DFT results

Cs2KNaAu2As2 (Pm) / PBEsol (remark: doubtful: the cell and its end members may not have kept one structure) / ΔH_mix relative to K3NaAu2As2 (Pm) and Cs3NaAu2As2 (Pm): 14.31 meV per atom